Computed values

| compound | system | method | remark | surface-normal component of the infrared intensity per cell [km/mol] |
|---|---|---|---|---|
| α-cristobalite SiO2(101) slab bearing 4.9 single silanols (≡Si-OH) per square nanometer of surface | band of the O-C stretch of CH3 bonded to O (mixed with the skeletal bend at Si bonded to C and three O; 2 modes per cell) at the reacting site after the step O-H* + Si(nPr)(OMe)3 → O-Si(nPr)(OMe)2* + MeOH, 1.6 nm² cell | r2SCAN+rVV10 | not checked against measurements; the product may have lower forms | 190 |
| Si(110) covered with hydrogen except at the reacting site | band of the symmetric C-H stretch of CH3 bonded to Si (one mode per cell) at the reacting site after the step SiH3CH3(g) → SiH2CH3* + H* (at two bonded surface atoms (bare Si and bare Si)), 1.3 nm² cell | rev-vdW-DF2 | not checked against measurements; the product may have lower forms | 2.2 |